First-principles data

CuAl2 [I4/mcm], Sb on Cu's site by RPBE (remark: not checked against measurements) => formation energy relative to the most stable Sb site in the extreme Cu-rich limit, where a native defect has zero formation energy 1.82 eV, formation energy relative to the most stable Sb site in the extreme Al-rich limit, where a native defect has zero formation energy 0.69 eV, formation energy relative to the most stable Sb site, at the midpoint of the chemical potential range 1.26 eV